Computed values

fluorinated anatase TiO₂ (101) slab with 10.3 F atoms per square nanometre, reaction Ti(NMe2)3* + F* + Ga(NMe2)3(g) → Ti(NMe2)4* + GaF(NMe2)2(g) at a top Ti atom (originally bonded to 4 O and 2 F), 1.16 nm² cell / RPBE//r2SCAN+rVV10 (remark: not checked against measurements; a state may be metastable) / energy of reaction for ligand uptake 2.29 eV
T4-type C adatom (directly above a second-layer C) with a dangling bond backed by three Si, near SiO₂ on the polar faces of 4H-SiC, 0.5 Å into the amorphous SiO2 from interface 1, the Si face, (0001), of 4H-SiC against SiO2, total charge 0, reaction: among the atoms of C• + H2O, a step that breaks Si-C and O-H and forms C-H / r2SCAN+rVV10 (remark: one path at one site in one model; a more direct path may be much lower; not checked against measurements) / transition-state energy relative to the isolated neutral dangling bond and gas-phase H₂O -0.29 eV
O₂ adsorbed on bare tetragonal SrTiO₃(001) with SrO termination, coverage 0.83 per nm², intact / r2SCAN+rVV10 (remark: not checked against measurements; the real surface's reconstruction is left out) / ΔE_ads (negative means binding) -0.22 eV
cubic Sc2O3 [Ia-3], N on O's site next to a vacancy of Sc, charge +4, C1 symmetry, local vibrational mode: the 2nd highest of 5 found about its light atoms / r2SCAN (remark: its lab check passed, but had no case like this) / Δω_harm (¹⁴N → ¹⁵N at the defect N) -30.6 1/cm / harmonic isotopic shift on replacing ¹⁶O with ¹⁸O at a site 1.25 Å from the defect's N -12.1 1/cm
amorphous phase of Hf₂Si₂O₅N₂, reaction Si-O + HBr → Si-Br + H-O of one molecule with one Si-O bond, at one 1.6 Å bond picked for a low transition state and for a low product, with the attacked Si bonded to 3 O and 1 N, and the leaving O to 1 Si and 1 Hf at an angle of 137° to the bond / r2SCAN+rVV10 (remark: barely checked against measurements; a learned potential made the glass; other bonds change too; probably about 0.2 eV too low, to judge by coupled cluster on molecules; the search is unsure in glasses with a metal; the highest of 2 saddles; includes the molecule's move from another atom, where it may react more easily; the attacked bond doesn't fully break) / activation barrier ΔE‡ referenced to the molecule's most stable precursor state at the bond 0.41 eV
beta-Si3N4 [P63/m], P on Si's site next to interstitial O, net spin 0 μB at charge +1 and 1 μB at charge 0, in a metastable form at charge +1 / r2SCAN (remark: it has rearranged away from the named sites; the pair isn't bound at some charges; one charge would lose its carrier to a band; such values missed their lab check) / energy released on relaxing charge state 0 from the equilibrium geometry of charge state +1 to its own 3.83 eV
monoclinic HfO₂, copper-lanthanum pair (Cuᵢ–La_{Hf}), charge +1, spin 1/2, about C1 symmetry, nucleus: O with 1 Cu at 1.91 Å, 2 Hf at 2.14 to 2.15 Å and 1 La at 2.42 Å, 1.91 Å from the atom with the most spin / HSE06 / ¹⁷O hyperfine coupling (Axx + Ayy + Azz)/3 -29.8 MHz / ¹⁷O anisotropic hfi parameter (A∥ − a)/2 -16.5 MHz / site spin magnetisation (Voronoi-cell integration) 0.091 electrons / net s-electron spin within the atom's projector augmented-wave sphere 0.004 electrons / p-orbital spin population in the atom's PAW sphere 0.077 electrons
BN [F-43m], C on N's site next to a vacancy of B, charge -1, spin 1/2, about Cs symmetry, nucleus: N with 4 B at 1.56 to 1.59 Å, 2.48 Å from the atom with the most spin, mean of 2 alike / r2SCAN on HSE06 geometries (remark: in a test radical the isotropic part was over 25% off the all-electron value) / isotropic hyperfine parameter A_iso of ¹⁴N 6.27 MHz / dipolar hyperfine coupling T of ¹⁴N (A∥ = A_iso + 2T) 2.11 MHz
hydroxylated bixbyite Y₂O₃(111) substrate with 3.1 × 10¹⁴ bridging OH groups/cm², surface Y atom (bonded to 5 O, and to F and O of the adsorbate; 1.6 Å below the adsorbate-free surface's top heavy atom) beside the adsorbed product of the step OH* + CF3COOH → O2CCF3* + H2O, coverage 0.52 per nm² / HSE06 ΔSCF on r2SCAN+rVV10 geometries (remark: its lab check passed, but had no case like this; its calibration, in a metal, may not carry over; the product may have lower forms; less sure for a transition metal in a compound) / binding energy Eb of the yttrium 3d5/2 level with respect to the vacuum level of the surface without adsorbates (calibrated to one measured line) 160.30 eV
α-quartz SiO₂, sulfur-boron pair (S_{O}–B_{Si}), in its lowest form at each charge / r2SCAN (remark: not checked against measurements) / relaxation volume ΔV_rel of the -1 charge state, Fermi energy at the valence band edge 7.7 Å3 / relaxation volume ΔV_rel of the -1 charge state, Fermi energy at the conduction band edge -7.2 Å3 / linear strain dependence of the formation energy under in-plane biaxial tension on (001), defect charge -1, Fermi level pinned at the valence band edge -44 meV/% / strain derivative of the defect formation energy for uniaxial stress along [100] (tensile strain positive), charge state -1, EF at the VBM, minimum over defect orientations -41 meV/% / strain coefficient of the formation energy (tension positive) for uniaxial loading along [100] with free lateral relaxation, most positive over orientations, charge -1, Fermi level at EV 13 meV/%
N_O near the a-HfO₂/a-InGa₃Zn₂O₈ interface, 1.5 Å into the amorphous InGa3Zn2O8 from interface 1, at a site bonded to 2 Ga + 1 Hf / TASK (remark: one site in one model; a metastable level in HSE06; the same calculation in HSE06 missed its lab check) / E(0/-1) − EV, with EV of amorphous InGa₃Zn₂O₈ 1.08 eV
GaSb, antimony-on-gallium antisite defect, net spin 1 μB at charge +1 and 0 μB at charge 0 / HSE06 (remark: such values missed their lab check) / 0 K emission peak width (FWHM) for capture of a VBM hole by the 0 charge state 0.07 eV